[transition-state theory on optB88-vdW//r2SCAN+rVV10 (no better than guessing on published processes)] pristine TiN(100) compared to amorphous Si3N4 bearing NH2 (4.3 nm⁻²) and NH (4.3 nm⁻²), initial uptake of RuO4 after the inhibitor isopropanol (100 Pa; a full layer wherever it stays), precursor supplied at 10 Pa (remark: r2SCAN+rVV10 missed its lab check on sticking probabilities; first steps on ideal surfaces, not a film's selectivity; one patch of a glass that a learned potential made; the slab has a lower form; this approach missed its lab check on selectivity; uptake on Si3N4 is rough; uptake on TiN(100) is rough): log10 of the uptake rate on TiN(100) over that on Si3N4 (150 °C) = 7.9, log10 of the uptake rate on TiN(100) over that on Si3N4 (250 °C) = 7.3